Computed values

| compound | space group | system | method | remark | result | measured |
|---|---|---|---|---|---|---|
| Zr2Se3Te | Cm | - | PBE+D3(BJ) | doubtful | density of states within about 0.2 eV of the Fermi energy 0.149 states/eV per atom | - |
| NiCu | P-6m2, no. 187 | (11-20) surface, 8.6 Å thick | optB88-vdW | - | density of states within about 0.2 eV of the Fermi energy 1.053 states/eV per atom; largest single-site spin moment (m_max) 0.338 μ_B | - |
| Au2Cu2InSn | I4mm, no. 107 | (100) surface, 8.0 Å thick | GGA-PBE | - | density of states within about 0.2 eV of the Fermi energy 0.364 states/eV per atom | - |
| dhcp Co | - | - | rVV10 | - | density of states within about 0.2 eV of the Fermi energy 0.955 states/eV per atom; average v_F 3.128 10⁵ m/s; spin polarisation near the Fermi level -67.27 %; largest single-site spin moment (m_max) 1.638 μ_B | Co (phase not stated): ordered moment 1.71 μB (for Co, spin moment, 3d plus 4s, neutron diffraction) |